- In₃AlSe₄ (P1): rVV10 (remark: doubtful: the cell and its end members may not have kept one structure) InSe–AlSe mixing energy (C2/m endmembers as reference) -1.120 meV per atom